crystal	space group	system	method	DFT-LDA bandgap Eg [eV]
Al4W	Cm	compare: mixture	LDA	0.00
CeRh4Y	F-43m	compare: mixture	LDA	0.00